crystal  space group  system  theory  remark  change in relaxed cleavage energy per chromium atom (energy of segregation from the crystal to the cleaved surface, negative means embrittlement) [eV]  relative change in relaxed W$_{sep}$ vs. the pure crystal [%]
cubic Cu  Fm$\bar{3}$m  (100) cleavage through a layer of substitutional Cr on Cu sites, 3.92 Cr atoms/nm² (1 per 4 primitive surface cells), charge-neutral supercell, cleaved between atomic layers 1.79 Å apart  PBEsol on rescaled r²SCAN geometries  the same calculation in r2SCAN missed its lab check  0.11  1.8